{"compound": "polar orthorhombic Hf0.5Zr0.5O2 (space group 29) with a cation-site Si fraction of 6.25%", "system": "(001) film, -2% biaxial strain, Hf15Zr15Si2O64 SQS cell, homogeneous polarization switching via Pbcm with O crossing the cation planes", "method": "r2SCAN+rVV10", "remark": "not checked against measurements", "activation barrier for ferroelectric switching [meV per formula unit]": 159.1, "ΔE(reversed − initial), same dopant site occupancy [meV per formula unit]": -5.6, "½ΔP on switching, c-axis component [μC cm⁻²]": 79.2}
{"compound": "scandium-doped Hf0.5Zr0.5O2 in the polar Pca2_1 phase, Sc on 6.25% of cation sites with compensating V_O on 1.56% of O sites", "system": "(111) film, -1% biaxial strain, Hf15Zr15Sc2O63 SQS cell, homogeneous polarization switching with polar and spacer layers interchanged", "method": "DFT-LDA", "remark": "not checked against measurements", "activation barrier for ferroelectric switching [meV per formula unit]": 49.8, "ΔE(reversed − initial), same dopant site occupancy [meV per formula unit]": 17.6, "½ΔP on switching, c-axis component [μC cm⁻²]": 54.7}
{"compound": "polar orthorhombic (Pca21) ZrO2", "system": "(001) film at -1% biaxial strain, uniform polarization reversal with oxygen crossing the cation planes, through Pbcm", "method": "HSE06 on r2SCAN+rVV10 geometries", "remark": "not checked against measurements", "activation barrier for ferroelectric switching [meV per formula unit]": 160.7}
{"compound": "wurtzite AlN with Be on 16.7% of the cation sites and Hf on 16.7% of the cation sites", "system": "stress-free, one quasi-random Al32Be8Hf8N48 cell, uniform polarization reversal through the layered hexagonal structure", "method": "r²SCAN", "remark": "not checked against measurements", "activation barrier for ferroelectric switching [meV per formula unit]": 170.3, "ΔE(reversed − initial), same dopant site occupancy [meV per formula unit]": -3.9, "½ΔP on switching, c-axis component [μC cm⁻²]": 119.7}
{"compound": "orthorhombic Pca2_1 HfO2 with Gd and Sc on 3.12% and 3.12% of the cation sites and compensating V_O on 1.56% of the O sites", "system": "cell relaxed to zero stress, single Hf30GdScO63 SQS, all units switched together via the tetragonal structure", "method": "DFT-LDA", "remark": "not checked against measurements", "activation barrier for ferroelectric switching [meV per formula unit]": 58.8, "ΔE(reversed − initial), same dopant site occupancy [meV per formula unit]": 10.3, "½ΔP on switching, c-axis component [μC cm⁻²]": 52.5}
{"compound": "polar orthorhombic (Pca21) HfO2 with La on 6.25% of the cation sites, Y on 6.25% of the cation sites and compensating vacancies on 3.12% of the O sites", "system": "stress-free, one quasi-random Hf28La2Y2O62 cell, uniform polarization reversal with the polar and spacer layers swapping roles", "method": "DFT-LDA", "remark": "not checked against measurements", "activation barrier for ferroelectric switching [meV per formula unit]": 66.9, "ΔE(reversed − initial), same dopant site occupancy [meV per formula unit]": 58.0, "½ΔP on switching, c-axis component [μC cm⁻²]": 43.8}
{"compound": "wurtzite AlN alloyed with Lu at 8.33% of the cation sites", "system": "(0001) film, in-plane biaxial strain -1%, a single quasi-random Al44Lu4N48 configuration, best (lowest) unconstrained path found for reversing P in 48 f.u.", "method": "r2SCAN+rVV10", "remark": "not checked against measurements", "activation barrier for ferroelectric switching [meV per formula unit]": 80.8}
{"compound": "polar o-phase HfO2 with Ce on 12.5% of cation sites, the dopants occupying neighbouring cation planes one after another, perpendicular to the Pca2_1 c axis", "system": "zero stress, Hf28Ce4O64 supercell, homogeneous switching via Pbcm with O atoms crossing the cation planes", "method": "r2SCAN+rVV10", "remark": "not checked against measurements", "activation barrier for ferroelectric switching [meV per formula unit]": 161.8, "ΔE(reversed − initial), same dopant site occupancy [meV per formula unit]": -0.1, "½ΔP on switching, c-axis component [μC cm⁻²]": 71.1}
{"compound": "calcium-doped HfO2 in the polar Pca2_1 phase, Ca on 3.12% of cation sites with compensating V_O on 1.56% of O sites", "system": "at zero stress, one Hf31CaO63 SQS realization, spatially uniform switching, roles of polar and spacer layers exchanged", "method": "HSE06 on r2SCAN+rVV10 geometries", "remark": "not checked against measurements; may be too low, as this method's own top may lie elsewhere; another path to the same state is lower", "activation barrier for ferroelectric switching [meV per formula unit]": 57.9}
{"compound": "polar orthorhombic HfO2 (space group 29) with a cation-site Zr fraction of 50%", "system": "cell relaxed to zero stress, single Hf16Zr16O64 SQS, all units switched together via the tetragonal structure", "method": "r²SCAN", "remark": "not checked against measurements", "activation barrier for ferroelectric switching [meV per formula unit]": 61.1, "ΔE(reversed − initial), same dopant site occupancy [meV per formula unit]": -0.1, "½ΔP on switching, c-axis component [μC cm⁻²]": 52.0}
{"compound": "Pca2₁ HfO2", "system": "(101)-oriented film under +1% epitaxial (biaxial) strain, coherent switching by the shift-across (SA) path through Pbcm", "method": "HSE06 on r2SCAN+rVV10 geometries", "remark": "not checked against measurements", "activation barrier for ferroelectric switching [meV per formula unit]": 213.9}
{"compound": "polar orthorhombic HfO2 (space group 29) with a cation-site Ce fraction of 6.25%", "system": "(111) film, in-plane biaxial strain +1%, a single quasi-random Hf30Ce2O64 configuration, best (lowest) unconstrained path found for reversing P in 32 f.u.", "method": "HSE06 on r2SCAN+rVV10 geometries", "remark": "not checked against measurements", "activation barrier for ferroelectric switching [meV per formula unit]": 69.3}
{"compound": "calcium-doped HfO2 in the polar Pca2_1 phase, Ca on 3.12% of cation sites with compensating V_O on 1.56% of O sites", "system": "(001) film, -2% biaxial strain, Hf31CaO63 SQS cell, homogeneous polarization switching with polar and spacer layers interchanged", "method": "r2SCAN+rVV10", "remark": "not checked against measurements", "activation barrier for ferroelectric switching [meV per formula unit]": 81.3, "ΔE(reversed − initial), same dopant site occupancy [meV per formula unit]": 24.1, "½ΔP on switching, c-axis component [μC cm⁻²]": 56.0}
{"compound": "polar orthorhombic (Pca21) Hf0.5Zr0.5O2 with Mg on 3.12% of the cation sites and compensating vacancies on 1.56% of the O sites", "system": "(001) film at -2% biaxial strain, one quasi-random Zr16Hf15MgO63 cell, lowest unconstrained path found for polarization reversal in 32 formula units", "method": "r²SCAN", "remark": "not checked against measurements; the path passes a structure below both polar states", "activation barrier for ferroelectric switching [meV per formula unit]": 29.9}
{"compound": "polar orthorhombic (Pca21) ZrO2 with Ti on 6.25% of the cation sites", "system": "stress-free, one quasi-random Zr30Ti2O64 cell, uniform polarization reversal through the tetragonal structure", "method": "GGA-PBEsol", "remark": "not checked against measurements", "activation barrier for ferroelectric switching [meV per formula unit]": 37.9, "ΔE(reversed − initial), same dopant site occupancy [meV per formula unit]": 2.4, "½ΔP on switching, c-axis component [μC cm⁻²]": 53.9}
{"compound": "polar orthorhombic ZrO2 (space group 29) with a cation-site Te fraction of 12.5%", "system": "stress-free, single Zr28Te4O64 special quasirandom structure, lowest-barrier path found without constraints for polarization reversal in 32 formula units", "method": "DFT-LDA", "remark": "not checked against measurements", "activation barrier for ferroelectric switching [meV per formula unit]": 54.3}